{"compound": "α-quartz SiO2", "space_group": "P3221", "system": "P on Si's site next to Sn on Si's site, net spin 1 μB at charge 0 and 0 μB at charge -1, in a metastable form at charge -1", "method": "DFT-r2SCAN", "remark": "such values missed their lab check", "relaxation energy in charge state 0, from the equilibrium geometry of charge state -1 [eV]": 1.45, "Huang–Rhys S of the final charge state 0 after a vertical transition at the geometry of charge state -1": 57, "ħΩ (charge 0, 0/-1 configuration coordinate) [meV]": 21, "relaxation energy in charge state -1, from the equilibrium geometry of charge state 0 [eV]": 1.48, "Huang–Rhys S of the final charge state -1 after a vertical transition at the geometry of charge state 0": 54, "ħΩ (charge -1, 0/-1 configuration coordinate) [meV]": 22}